Simulation summary

1. SrRh6As4 in P-6m2: r2SCAN mean ε2 of the transitions between bands from 800 to 2500 nm 26.4, mean absorption of a small sphere in water from 700 to 1350 nm 4.8 μm² per μm³, mean absorption of a small sphere in water from 400 to 700 nm 13.2 μm² per μm³